Computed values

With r2SCAN, we obtain for NdGeSi (Imma, no. 74) a ρ_ph(300 K) along the most conductive axis of 17.54 μΩ-cm.

With PBEsol, we obtain for Sc5PS4 (Immm) a ρ_ph(300 K) along the most conductive axis of 21.43 μΩ-cm, a ratio of the largest to the smallest principal resistivity of 1.06, a phonon contribution to the electrical resistivity at 77 K (Ziman formula) of 2.83 μΩ-cm, a temperature coefficient of resistivity (TCR) due to electron-phonon scattering at 300 K of 0.375 % per K, a Drude relaxation time at 300 K of 6.5 fs and an unscreened plasma energy ħω_p calculated with the PBEsol functional of 5.82 eV.

Calculations on Tb₂IrZn (P2₁/m, no. 11) with r2SCAN yield a ρ_ph(300 K) along the most conductive axis of 34.85 μΩ-cm.

Calculations on Fe₅Ni₄ (I4/mmm, no. 139) with PBEsol yield a ρ_ph(300 K) along the most conductive axis of 3.29 μΩ-cm, an average current spin polarisation with electron–phonon scattering alone of 79 %, an absolute value of the average spin polarisation of the phonon-limited current of 79 % and a maximum spin polarization of the phonon-limited current over all directions of 90 %.